Ni at the Σ19 (116)[1-10] symmetric tilt grain boundary in bcc Mo, preferred segregation site, areal solute density 1/0.61 nm⁻²
functional: r²SCAN
d_min(Ni-Mo) at the Ni solute: 2.47 angstrom
Q_Bader(Ni solute): -0.76 e
Voronoi volume of the Ni solute: 13.6 Å^3